Calculated properties

When orthorhombic TaTiSr3O7 (Imm2) is calculated with r²SCAN+U, the local magnetic moment on Ti is 0.44 μB.